First-principles data

Formula & Space group & System & Theory & Remark & Result \\
\hline
Zr$_2$Co$_2$SnTe & I$\bar{4}$2d, no. 122 & - & r2SCAN+rVV10 & - & formation enthalpy -0.67 eV atom⁻¹ \\
GaSiPN4 & R3 & - & first-order quasi-harmonic phonons in HSE06 (with r2SCAN's k-mesh correction) & - & quasi-harmonic atomic volume at 300 K (HSE06) 10.86 Å³/atom; proportion of the positive thermal expansion contribution cancelled by negative-Grüneisen phonons at 300 K in HSE06 7 %; HSE06 a-axis CTE at 300 K 1.2 ppm/K; b-axis CTE (HSE06, 300 K) 1.2 ppm/K; HSE06 α$_c$ at 300 K 2.0 ppm/K; lowest principal CTE at 300 K (HSE06) 1.2 ppm/K \\
LiVCl$_6$ & R$\bar{3}$, no. 148 & - & r2SCAN+rVV10 & - & G 16 GPa; tensile modulus 39 GPa \\
Ti2V4C5 & C2/m & - & r2SCAN & - & ρ$_{ph}$(300 K) along the best-conducting direction (r2SCAN) 22.26 μΩ cm; resistivity ratio of the least conductive to the most conductive direction at the r2SCAN level 1.85; Ziman resistivity ρ$_e$-ph at T = 77 K (r²SCAN) 1.37 μΩ cm; relative temperature coefficient of the electron-phonon resistivity, d(ln ρ)/dT, at 300 K 0.500 % per K; Drude relaxation time at 300 K (r2SCAN) 31.9 fs; intraband plasma energy at the r2SCAN level 2.34 eV \\
Zr2Nb3Co4CuSn5 & I-4m2 & temperature: 300 & Boltzmann equation in r2SCAN & - & average lattice thermal conductivity at 300 K (r2SCAN) 12.5 W/mK; κ$_{lat}$ along the lowest-conductivity axis (T = 300 K, BTE, r²SCAN) 7.70 W/mK; anisotropy factor κ$_{lat}$(max)/κ$_{lat}$(min) at T = 300 K from the BTE with the r2SCAN meta-GGA 1.94; ⟨Γ/ω⟩ (phonon BTE, r2SCAN, 300 K) 0.60 %; off-diagonal fraction κ$_{OD}$/κ$_L$ at 300 K (BTE, r2SCAN) 2.31 % \\
MoGe$_2$ & P6$_2$22, no. 180 & - & r2SCAN & - & bulk modulus B 177 GPa \\
SrTmInO4 & Pmc21 & - & r2SCAN & - & saturation velocity (textbook estimate) 1.40 10⁵ m/s \\
Ca$_2$WRe$_2$O$_{12}$ & C2/c, no. 15 & temperature: 300 & Boltzmann equation in r2SCAN & - & average lattice thermal conductivity at 300 K from the Boltzmann transport equation with r2SCAN 1.31 W/mK; κ$_{lat}$ along the lowest-conductivity axis (T = 300 K, BTE, r²SCAN) 1.19 W/mK; anisotropy factor κ$_{lat}$(max)/κ$_{lat}$(min) at T = 300 K from the BTE with the r2SCAN meta-GGA 1.22; mean relative phonon linewidth at 300 K (r2SCAN) 3.5 %; off-diagonal fraction κ$_{OD}$/κ$_L$ at 300 K (BTE, r2SCAN) 28.45 % \\
Hg2TeF5 & C2 & - & r2SCAN+rVV10 & - & magnetization M 0.00 μB per atom \\
LaZn3Sb3 & R-3 & - & HSEsol & - & calculated E$_{gap}$ 0.49 eV \\
Ag$_2$AlBO$_4$ & I$\bar{4}$, no. 82 & - & strained cells' stresses (r2SCAN) & - & input longitudinal modulus for the AMSET calculation 221 GPa \\
Ra$_2$ErPaO$_6$ & C2/m, no. 12 & - & r2SCAN+rVV10 & 4f moments left out & magnetization M 0.00 μB per atom \\
RbPbF$_3$ & Amm2, no. 38 & - & r2SCAN+rVV10 & - & formation enthalpy -2.68 eV atom⁻¹ \\
TmBiO3 & R-3 & carriers: electrons & full matrix elements in PBEsol, on HSE06's bands & - & electron mobility μ$_e$ (full matrix elements) 38 cm2/V·s \\
Ni3PdPt2O9 & P-3 & - & r2SCAN+U & - & magnetization M 0.00 μB per atom \\
K$_3$NaO & Cmcm, no. 63 & - & r2SCAN & - & volume per atom 42.9 Å³/atom \\